At the hybrid DFT (HSE06) level, an arsenic-for-lanthanum substitution in rhombohedral perovskite lanthanum aluminium oxide shows a minimum As–O interatomic distance in charge state +2 of 1.77 angstrom, an As displacement from the ideal lattice site, charge state +2 of 1.19 angstrom, a minimum As–O interatomic distance in charge state 0 of 1.85 angstrom, an As displacement from the ideal lattice site, charge state 0 of 0.74 angstrom, a minimum As–O interatomic distance in charge state -1 of 1.88 angstrom and an As displacement from the ideal lattice site, charge state -1 of 0.44 angstrom.